Calculations on Sr2Pd6Si in R-3m with DFT (r2SCAN) yield a volume of 18.6 Å³/atom.